Calculated properties

Ge(111), with one H on each top Ge atom, etch step Br2(g) → Br (on a further Ge) + Br (on a further Ge), with the surface's Ge-Ge and Ge-Ge parted, and Ge-H formed (the first reaction of Br2 near the Ge-Ge back bond of (*Ge)GeBr3), 1.25 nm² cell by r2SCAN+rVV10 (remark: its k-points omit Γ, so the gap may be too wide) -> HOMO level of the slab before the etch step (E_vac = 0) -5.29 eV, lowest unoccupied level of the slab relative to the vacuum level before reaction -3.80 eV
single Ir impurity atom in H-free SiOC glass with 9% C, charge 0, mean over cells' lowest sites by HSE06 on r2SCAN geometries (remark: not checked against measurements; the glass is a bond-switching model; the glass settled further in some cells) -> solution energy relative to a free Ir atom -2.85 eV
non-crystalline Ga-Zn oxide of metal composition Ga:Zn = 5:1, Ga atom (bonded to 4 O; 3.61 Å from the defect) at an O vacancy holding one H (charge -1; as H on metal; the missing O was bonded to 3 Ga; nearest metals Ga at 1.6 Å, Ga at 2.1 Å, Ga at 2.2 Å, Zn at 3.2 Å and Ga at 3.6 Å) by DFT (r2SCAN) (remark: not checked against measurements; a learned potential made the glass; metals trap two of the electrons; without the cell's charged background, about 0.2 eV higher per unit of positive charge; with the core hole its sign may differ) -> initial-state chemical shift of the Ga 1s binding energy from its mean in the defect-free film 0.12 eV, initial-state Ga 1s core-level binding energy shift relative to the same atom in the defect-free structure -0.14 eV
a-SiO2 at a surface coverage of 4.1 OH/nm², reaction (O)2BCl* + H2O → (O)2B(OH)* + HCl (co-reactant's ligand exchange; following O-H* + BCl3 → O-BCl2* + HCl and then O-H* + O-BCl2* → (O)2BCl* + HCl; the grafted B is bonded to two O of the surface), 1.45 nm² cell by HSE06-D3(BJ)//r2SCAN+rVV10 (remark: one patch of a glass that a learned potential made) -> lowest unoccupied eigenvalue of the final-state slab (E_vac = 0, any gas-phase product removed) -1.46 eV
α-Al2O3 in R-3c, Fe on Al's site, charge +1, 2 unpaired electrons, no free-carrier scattering, 1e20 defects/cm³, averaged over directions by HSE06 (partly with r2SCAN force constants) + T-matrix and Boltzmann transport (remark: the same calculation in r2SCAN missed its lab check on dopants that give free carriers; the defect's scattering is probably a little low; leaves out scattering by the defect's spin or reorientation; the change in the bonds probably reaches beyond the atoms calculated) -> kL (T = 200 K) 58.3 W/m·K, kL (T = 400 K) 23.5 W/m·K, kL (T = 600 K) 15.4 W/m·K
Si–O scission in SiF3–OAl(OH)3⁻ by H3PO4 in aqueous solution (cluster model for Al-bearing silicate), 3 further explicit waters, etchant at 1 mol/L, associative path by ωB97M-V/SMD//B3LYP-D4 (remark: this method missed its lab check; includes the metal's uptake of water; the metal may hold too few waters; forms with a further bridge, which can be much lower, were left out) -> electronic energy of the pre-reaction complex with respect to the separated reactants -82.5 kJ/mol, electronic energy of the Si–O bond-forming first transition state with respect to the separated reactants -75.9 kJ/mol, electronic energy of the first intermediate (adduct) relative to the separated reactants -102.9 kJ/mol, second-step (H transfer) transition-state electronic energy relative to the reactants at infinite separation -57.2 kJ/mol, electronic energy of the second intermediate (adduct) relative to the isolated reactants -81.0 kJ/mol, E_elec of the Si–O bond-forming transition state TS3 relative to the sum of the isolated reactant energies -60.7 kJ/mol
4H-SiC, Ga_Si–C_Si pair, 4H polytype, charge 0, Cs symmetry by RPBE at r2SCAN's lattice -> smallest bond length r(C–C) in the defect center 1.613 Å
bixbyite In2O3, Ru_In defect, on the In site with 6 O neighbours at a mean 2.18 Å, net spin 2 μB at charge +1 and 1 μB at charge 0 by hybrid DFT (HSE06) (remark: such energies were too low in their lab check) -> vertical electron photoionization energy of the defect in charge state 0 0.86 eV
unsupported orthorhombic TiO2(110) film (α-PbO2 type, Pbcn, 4 cation layers), indexed on a 4.5 × 5.5 × 4.9 Å cell, with 2 HF taken up on each face per 35 Å² cell by one-shot HSE06 on r2SCAN+rVV10 orbitals and geometries (remark: not checked against measurements; sensitive to the arrangement of H; one-shot gaps come out too wide in this compound; the k-mesh can miss a band edge) -> electron affinity averaged over both surfaces 4.09 eV, calculated VBM–CBM gap (counting any surface states) 4.80 eV
gaseous In(OiPr)2, name: diisopropoxoindium by binary-encounter-Bethe (BEB) theory on G0W0 levels//ωB97X-D3(BJ) (remark: not checked against measurements) -> E(σ_max) for electron-impact ionization 78 eV
a free-standing (0001) film of 7 cation layers cut from wurtzite (P63mc) ZnO, 2×2 cell, with 2 × (OH⁻ added on the positive face and H⁺ added on the negative face), doped with 1 In for Zn and 1 N for O per 36 Å² cell, dopants in the outermost cation layer at the polarization's positive face by LDA on r2SCAN+rVV10 geometries (remark: not checked against measurements; sensitive to the arrangement of H) -> change in E_vac(positive polar face) − E_vac(negative polar face) due to doping 1.27 eV
non-crystalline In-Zn oxide of metal composition In:Zn = 5:1, O atom (bonded to 3 In and 1 Zn; 3.44 Å from the defect) at an O vacancy holding two H (charge 0; as two H on metals; the missing O was bonded to 3 In; nearest metals In at 2.0 Å, In at 2.3 Å, In at 2.5 Å, Zn at 2.9 Å and In at 3.4 Å) by DFT (r2SCAN) (remark: such values missed their lab check; a learned potential made the glass) -> ¹⁷O C_Q 2.51 MHz, asymmetry ηQ of the quadrupole coupling tensor 0.46